r2SCAN+U run on NiReO4 in Cmmm finished: mean atomic volume = 10.6 A^3/atom